formula & symmetry & case & functional & remark & result \\
\hline
ZnRe$_{2}$O$_{8}$ (zinc perrhenate) & P-3m1, trigonal & - & r²SCAN+rVV10 & - & volume 15.4 Å³ per atom \\
MgZrO3 & R3c & interstitial H & r²SCAN, against HSE06's band edges & - & defect's donor level, below the conduction-band bottom 1.93 eV; defect's acceptor level, above the valence-band top 4.52 eV; defect's deepest level, from the nearer band edge 1.93 eV; formation energy of interstitial H⁺ at the valence-band top, from H2 gas -2.29 eV \\
ZrAl2 & Cmmm & - & r²SCAN, from the Fermi surface & - & mean plasma frequency 3.71 eV \\
Y4PbS2 & Cmcm & (023) surface & r²SCAN+rVV10 & - & surface energy 1.10 J/m² \\
Li$_{2}$SnN$_{2}$ & P-3m1, trigonal & - & r²SCAN+rVV10 & - & density 5.38 g/cm³; energy above competing phases -81 meV/atom; cohesive energy 3.69 eV/atom \\
Fe$_{7}$Ir & Im-3m, cubic & - & r²SCAN & - & volume 12.2 Å³ per atom \\
Sc$_{3}$SeS$_{2}$ & Immm, orthorhombic & - & r²SCAN+rVV10 & - & density 4.18 g/cm³; energy above competing phases 53 meV/atom; cohesive energy 5.62 eV/atom; states at Fermi level 0.51 per eV per atom \\
B2 scandium antimonide(221) surface & - & - & r²SCAN+rVV10 & perhaps lowered by a distortion & surface energy 0.42 J/m² \\
ordered BeSn$_{0.875}$Ge$_{0.125}$As$_{1.5}$P$_{0.5}$(2-10) surface & P1, triclinic & - & r²SCAN & may be polar & surface energy 0.92 J/m² \\
Y$_{5}$InSe$_{4}$ & I4/m, tetragonal & face: (0 0 1) & a learned potential, on slabs that it relaxed and DFT didn't & - & mean surface energy of the equilibrium shape, from slabs that a learned potential relaxed and DFT didn't 0.79 J/m²; share of the equilibrium shape on its main form of face, from slabs that a learned potential relaxed and DFT didn't 58 %; flatness of the equilibrium shape, from slabs that a learned potential relaxed and DFT didn't 1; elongation of the equilibrium shape, from slabs that a learned potential relaxed and DFT didn't 1; sphericity of the equilibrium shape, from slabs that a learned potential relaxed and DFT didn't 0.83; share of the equilibrium shape on {001}, from slabs that a learned potential relaxed and DFT didn't 32.7 % \\
LiMg$_{24}$Ni$_{7}$O$_{32}$ & P4/mmm, tetragonal & - & r²SCAN & - & density 4.29 g/cm³; energy above competing phases 3 meV/atom; cohesive energy 5.15 eV/atom \\
Sc$_{2}$MgO & R-3m, rhombohedral & Br interstitial & r²SCAN & - & binding energy of one added Br atom 0.19 eV; volume that one added Br atom takes up 18.1 Å³; change of the cell's net moment with one Br atom added 0.00 μB \\